Simulation summary

[optB88-vdW//r2SCAN+rVV10] wurtzite CoO(0001) with 5.7 bridging OH per nm² (a model of native cobalt oxide), reaction [C4H9O3P]H* + MoO2Cl2 → [C4H9O3P]MoOCl2(OH)* at a full inhibitor layer of butylphosphonic acid (bound by BuPO3H2 → PC4H10O3* + H*; 2.8 per nm²), 1.40 nm² cell (remark: not checked against measurements; a chelated product may be lower; its electronic state is in doubt; this method nearly closes the oxide's gap): ΔE, separated reactants → adsorbed products = -1.20 eV
[transition-state theory on r2SCAN+rVV10] clean TiN(100), Mo(CO)6 adsorbed on a full inhibitor layer of butanoic acid (bound by nPrCOOH → C4H7O2* + ½ H2; 5.6 per nm²), 1.78 nm² cell, gas at 10 Pa (remark: not checked against measurements; with estimated vibrations): log10 of the fractional coverage of physisorbed or chemisorbed intact molecules in equilibrium with the gas at 250 °C, not counting reactions = -8.8
[HSE06-D3(BJ)//r2SCAN+rVV10] amorphous MoO3 (OH coverage 4.1 nm⁻²) as native molybdenum oxide, functionalized via O-H* + MoOF4 → O-MoOF3* + HF, reaction MoOF3* + H2 → MoHF3(OH)*, 1.46 nm² cell (remark: not checked against measurements; from a constrained structure, not a true saddle; one patch of a glass that a learned potential made; the precursor's own reaction is doubtful): apparent activation energy relative to the separated reactants = 2.20 eV
[rev-vdW-DF2//r2SCAN+rVV10] amorphous HfO2 with 6.7 OH per 100 Å² of surface, inhibitor layer of p-toluidine (bound by toluidine + OH* → C7H8N* + H2O), 1.19 nm² cell (remark: r2SCAN+rVV10 missed its lab check on layers' densities and losses; one patch of a glass that a learned potential made): stepwise reaction energy per added molecule for a coverage increase from 0 to 0.8 molecules/nm² = 0.32 eV
[transition-state theory on rev-vdW-DF2//r2SCAN+rVV10] pristine Cu(111), reaction Hf(OiPr)4 → Hf(OiPr)3* + OiPr* (Hf(OiPr)4 = tetraisopropoxohafnium) at a full inhibitor layer of acetic acid (bound by AcOH → C2H3O2* + ½ H2; 6.7 per nm²), 1.48 nm² cell, gas at 10 Pa (remark: not checked against measurements; a higher saddle may lie on the way; a surface atom is drawn up, over an unknown barrier; from a constrained structure, not a true saddle; the inhibitors move aside, over an unknown barrier; with estimated vibrations): log10 of the rate constant from the adsorbed state in s⁻¹ at 250 °C = -11.8
[ωB97M-V//r2SCAN+rVV10] model native oxide of W (amorphous WO3, 4.1 OH per nm²) bearing O-MoOF3* from O-H* + MoOF4 → O-MoOF3* + HF, reaction MoOF3* + H2 → MoHF3(OH)*, 1.46 nm² cell (remark: not checked against measurements; from a constrained structure, not a true saddle; one patch of a glass that a learned potential made; the precursor's own reaction is doubtful): activation barrier relative to the adsorbed state = 2.21 eV, apparent activation energy relative to the separated reactants = 2.19 eV
[rev-vdW-DF2//r2SCAN+rVV10] bare (010) surface plane of NiSi (Pnma indexing, shortest cell edge along b), bis(ethylcyclopentadienyl)ruthenium adsorbed on a full inhibitor layer of aniline (bound by aniline → C6H6N* + H*; 2.7 per nm²), 1.13 nm² cell (remark: not checked against measurements; the slab has a lower form): molecular adsorption energy, E(surface + molecule) − E(surface) − E(molecule) = -0.90 eV
[r2SCAN+rVV10] bare Mo(110), reaction MoF6 → MoF4* + F* + F* at a full inhibitor layer of butanal (bound by butanal → C4H7O* + ½ H2; 5.9 per nm²), 1.54 nm² cell (remark: not checked against measurements; the inhibitors move aside, over an unknown barrier; the top may be a constrained point on the way into the layer): apparent activation energy relative to the separated reactants = -0.06 eV
[HSE06-D3(BJ)//r2SCAN+rVV10] methylated amorphous SiO2 (a model of SiOCH), with 2.8 Si-CH3 and 1.4 OH per nm², carrying the product of O-H* + Mo(cht)(CO)3 → O-Mo(CO)3(cht·H)*, reaction Mo(CO)3(cht·H)* + H2 → MoH(CO)3(cht·H)* + H* (with that H on an atom that held the fragment), 1.45 nm² cell (remark: not checked against measurements; a higher saddle may lie on the way; one patch of a glass that a learned potential made; the precursor's own reaction is doubtful; the slab may have a lower form): activation barrier relative to the adsorbed state = 0.99 eV, apparent activation energy relative to the separated reactants = 0.89 eV
[r2SCAN+rVV10] amorphous Si3N4, surface groups: 4.3 NH2/nm² + 4.3 NH/nm², tricarbonyl(trimethylenemethane)ruthenium adsorbed on a full inhibitor layer of pinacolborane (bound by HBpin + H* → BC6H12O2* + H2; 1.7 per nm²), 1.16 nm² cell (remark: not checked against measurements; one patch of a glass that a learned potential made; the slab has a lower form): molecular adsorption energy, E(surface + molecule) − E(surface) − E(molecule) = -0.56 eV
[r2SCAN+rVV10] bare Ru(0001), reaction AlH3(NMe3) → AlH2(NMe3)* + H* (AlH3(NMe3) = trihydrido(trimethylamine)aluminium) at a full inhibitor layer of (dimethylamino)trimethylsilane (bound by SiMe3(NMe2) → SiC5H14N* + ½ H2; 1.9 per nm²), less one molecule per cell,, 1.57 nm² cell (remark: an unconfirmed saddle): reacting Al-H distance at the transition state = 2.47 Å, reacting H-Ru distance at the transition state = 1.67 Å
[transition-state theory on optB88-vdW//r2SCAN+rVV10] amorphous TiO2 with 4.1 OH per 100 Å² of surface, Mo(C6H6)2 adsorbed, 1.46 nm² cell, gas at 10 Pa (remark: not checked against measurements; a structure isn't fully relaxed; an electron probably moves on adsorption; one patch of a glass that a learned potential made; the adsorbed molecule is an ion): log10 of the fractional coverage of physisorbed or chemisorbed intact molecules in equilibrium with the gas at 250 °C, not counting reactions = 0.0
[transition-state theory on rev-vdW-DF2//r2SCAN+rVV10] SiC (4H polytype, (0001) surface, one OH bound to each top Si), reaction O-H* + RuCp2 → O-Ru(C5H5)* + CpH (RuCp2 = bis(cyclopentadienyl)ruthenium), 0.98 nm² cell, gas at 10 Pa (remark: this method missed its lab check on sticking probabilities; a lower path may exist; on the hexagonally stacked one of this polytype's two terraces): Arrhenius activation energy of the surface reaction starting from the adsorbed state at 250 °C = 2.89 eV, log10 of the rate constant from the adsorbed state in s⁻¹ at 250 °C = -15.4, lg(k_rev/s⁻¹), T = 250 °C = -0.5, log10 of the reaction probability per impingement at T = 250 °C = -28.4
[transition-state theory on r2SCAN+rVV10] pristine W(110), reaction [C4H11O3P]* + Mo(cht)(CO)3 → [C4H11O3P]Mo(cht)(CO)2* + CO (Mo(cht)(CO)3 = tricarbonyl(cycloheptatriene)molybdenum) at a full inhibitor layer of butylphosphonic acid (bound by BuPO3H2 → PC4H10O3* + ½ H2; 5.4 per nm²), 1.48 nm² cell, gas at 10 Pa (remark: not checked against measurements; from a constrained structure, not a true saddle; the final products' energy is unknown; with estimated vibrations): common logarithm of the net per-site reaction rate in s⁻¹ at 150 °C, competition from other reactions ignored = -69.0, common logarithm of the net per-site reaction rate in s⁻¹ at 250 °C, competition from other reactions ignored = -56.7, common logarithm of the net per-site reaction rate in s⁻¹ at 350 °C, competition from other reactions ignored = -48.3
[optB88-vdW//r2SCAN+rVV10] bare β-Mo2N(001), reaction HfCl4 → HfCl3* + Cl*, 1.44 nm² cell (remark: not checked against measurements; its electronic state is in doubt; r2SCAN+rVV10's magnetism here may be an artefact; the product is barely a minimum; the slab has a lower form): ΔE, separated reactants → adsorbed products = -2.65 eV
[transition-state theory on r2SCAN+rVV10] silicon (100)-(2×1) surface in which every dimer carries one NH2 group and one hydrogen atom (NH2 always on the same side of the row), HfCl4 adsorbed on a full inhibitor layer of butanethiol (bound by BuSH + NH2* → C4H9S* + NH3; 3.4 per nm²), less one molecule per cell,, 1.18 nm² cell, gas at 10 Pa (remark: not checked against measurements; with estimated vibrations): log10 of the fractional coverage of physisorbed or chemisorbed intact molecules in equilibrium with the gas at 250 °C, not counting reactions = -0.7
[transition-state theory on rev-vdW-DF2//r2SCAN+rVV10] Cu2O(100) with 5.6 bridging OH per nm² (a model of copper's native oxide), carrying the product of O-H* + Ru(EtCp)(dmpd) → O-Ru(EtCp)* + Hdmpd, H2 adsorbed, 1.43 nm² cell (remark: not checked against measurements; the precursor's own reaction is doubtful): lg(k_des/s⁻¹), molecular desorption, T = 350 °C = 13.1, lg(k_des/s⁻¹), molecular desorption, T = 450 °C = 13.1
[r2SCAN+rVV10] pristine Si0.5Ge0.5(100) with tilted dimers in a p(2×2) arrangement, reaction Si3H8 → SiH(SiH3)2* + H*, 1.22 nm² cell (remark: this method missed its lab check on barriers; a lower path may exist; one random arrangement of the alloy): activation barrier relative to the adsorbed state = 0.20 eV, apparent activation energy relative to the separated reactants = -0.57 eV
[transition-state theory on r2SCAN+rVV10] hydroxylated rutile SnO2(110), with 4.7 terminal OH and 4.7 bridging OH per nm², reaction O-H* + MoOCl4 → O-MoCl4(OH)*, 1.29 nm² cell, gas at 10 Pa (remark: this method missed its lab check on sticking probabilities; a lower, reacted state exists; includes a surface proton's move; other bonds change too; sensitive to the slab's thickness; the product can fall back, so it assumes a further step that takes 1 s; the saddle may be that of another motion; with estimated vibrations): common logarithm of the net per-site reaction rate in s⁻¹ at 150 °C, competition from other reactions ignored = -9.1, common logarithm of the net per-site reaction rate in s⁻¹ at 250 °C, competition from other reactions ignored = -9.1, common logarithm of the net per-site reaction rate in s⁻¹ at 350 °C, competition from other reactions ignored = -9.8, common logarithm of the net per-site reaction rate in s⁻¹ at 450 °C, competition from other reactions ignored = -10.4
[r2SCAN+rVV10] disordered RuO2 on Ru(0001) with an OH density of 3.8 nm⁻² (ruthenium native-oxide model), reaction O-H* + MoO2Br2 → O-MoO2Br* + HBr, 1.57 nm² cell (remark: this method missed its lab check on barriers; includes a change of the surface's moments; one patch of a glass that a learned potential made; the adsorbed molecule has a nearly broken bond): activation barrier relative to the adsorbed state = 1.24 eV